First-principles data

PBEsol ΔSCF on r²SCAN+rVV10 geometries gives an O atom (in CO; bonded to C) of reacted COS (split into CO (on Rh) and S (on Rh)) on adsorbate-free Rh (111) facet (adsorbate coverage of 1.01 per nm²) (remark: not checked against measurements; other products may be lower) a core-level O 1s binding-energy shift (relative to O bonded to C in gaseous COS, after adding the adsorbate-free surface's work function) of -4.71 eV.
rev-vdW-DF2 predicts that the HCOOH adsorbate on Ru(10-11) (remark: this method missed its lab check) has an adsorption energy (negative if bound) of -1.08 eV and a formation energy (against H2O(g), CH4(g) and H2(g)) of 0.89 eV.
r²SCAN (VASP) gives Pd substituting for Sc at the (111) antiphase boundary in Al3Sc (No. 221) (fault vector 1/2[1-10]) a relaxation volume (far from the fault) of -2.4 Å³.
DFT-HSE06 predicts that interstitial C in monoclinic HfO2 (P21/c) (net spin 1 μB at charge +1 and 0 μB at charge 0) (remark: the host also self-traps holes; such values missed their lab check) has an emission width at 0 K (hole capture at charge 0) of 0.61 eV.
a collision-limit estimate on ωB97M-V//PBE0-D3(BJ) gives the gas-phase reaction SiH3Et → SiH2Et + H (remark: not checked against measurements) a log10 of an upper bound on the high-pressure rate constant in s⁻¹ (200 °C) of -26.3, a log10 of an upper bound on the high-pressure rate constant in s⁻¹ (300 °C) of -18.7 and a log10 of an upper bound on the high-pressure rate constant in s⁻¹ (400 °C) of -13.4.
scalar-relativistic r²SCAN gives an isolated Be⁰–Be⁰ atom pair (lowest-energy state found, with respect to the isolated atoms) (remark: not checked against measurements) an interaction energy (0.25 Å apart) of 328.8 eV, an interaction energy (0.3 Å apart) of 228.4 eV, an interaction energy (0.35 Å apart) of 162.8 eV, an interaction energy (0.4 Å apart) of 118.7 eV, an interaction energy (0.45 Å apart) of 88.50 eV and an interaction energy (0.5 Å apart) of 67.56 eV.
DFT-HSE06 gives a single Se adatom on 4% biaxially tensile-strained freestanding monolayer 2H-WSe2 (remark: not checked against measurements) a binding energy of the free neutral atom to the sheet (positive if bound) of 1.00 eV.
r²SCAN ΔSCF on r²SCAN+rVV10 geometries gives a Cl atom (bonded to Zr, and to Ti of the surface; Cl-Zr 2.77 Å, Cl-surface Ti 2.64 Å; one of 2 alike) of intact adsorbed ZrCl4 on pristine (001) facet of C54-type TiSi2 (adsorbate coverage of 0.64 per nm²) (remark: not checked against measurements; the thin slab distorts; the surface is metastable, as it has a lower form; partly dissociated, with a bond stretched by over 18%) a core-level Cl 2p3/2 binding-energy shift (relative to Cl bonded to Zr in gaseous ZrCl4, after adding the adsorbate-free surface's work function) of -3.59 eV, an initial-state part of the Cl 2p3/2 shift (relative to Cl bonded to Zr in gaseous ZrCl4, after adding the adsorbate-free surface's work function) of -1.21 eV and a final-state (screening) part of the Cl 2p3/2 shift (relative to Cl bonded to Zr in gaseous ZrCl4, after adding the adsorbate-free surface's work function) of -2.38 eV.